DFT results

## orthorhombic Ni$_2$SbPO$_8$ (space group Imm2)
PBEsol results
formation energy: -1.27 eV per atom